Fe$_{9}$Co$_{2}$Ni (#123)
functional: DFT (r2SCAN)
bulk modulus: 186 GPa

SrAg$_{2}$AlSe$_{4}$ (#23)
functional: PET-OMat-S (machine-learned potential)
bulk modulus: 43 GPa

Fe$_{6}$PtPd (#8)
functional: MACE-MPA-0 (machine-learned potential)
bulk modulus: 152 GPa

MgSn$_{3}$N$_{4}$ (#139)
functional: MACE-MPA-0 (machine-learned potential)
bulk modulus: 129 GPa

Sn$_{2}$TeSe$_{6}$ (#162)
functional: MACE-MPA-0+D3(BJ) (machine-learned potential)
bulk modulus: 31 GPa

Ca$_{2}$In (#189)
functional: PET-OMAD-S (machine-learned potential)
bulk modulus: 29 GPa

Cs$_{2}$AuAs (#63)
functional: DFT (PBEsol)
bulk modulus: 18 GPa

CaInI$_{3}$ (#160)
functional: DFT (PBEsol)
bulk modulus: 14 GPa

Ti2Rh2GaAl (P-6m2)
functional: DFT (PBEsol)
bulk modulus: 178 GPa

AlPSiS (P3m1)
functional: PET-OMAD-S+D3(BJ) (machine-learned potential)
bulk modulus: 48 GPa

NaHgPbSb (#216)
functional: vdW-DF3-opt2
bulk modulus: 36 GPa

Ba$_{2}$CoZnN (#123)
functional: SevenNet-l3i5 (machine-learned potential)
bulk modulus: 43 GPa